DFT results

We ran transition-state theory on ωB97M-V//r²SCAN+rVV10 on methoxo(methyl)bis(methylcyclopentadienyl)hafnium adsorbed on methyl-functionalized amorphous SiO2 (model of SiOCH) with 2.8 Si-CH3/nm² and 1.4 OH/nm² (1.45 nm² periodic slab model) (remark: not checked against measurements; one patch of a glass that a learned potential made; the slab may have a lower form) and found that its Arrhenius activation energy of molecular desorption at 250 °C is 1.06 eV, its base-10 logarithm of the rate constant for desorption of the intact molecule in s⁻¹ at 150 °C is 7.8, its base-10 logarithm of the rate constant for desorption of the intact molecule in s⁻¹ at 250 °C is 10.2, its base-10 logarithm of the rate constant for desorption of the intact molecule in s⁻¹ at 350 °C is 11.8 and its base-10 logarithm of the rate constant for desorption of the intact molecule in s⁻¹ at 450 °C is 13.0.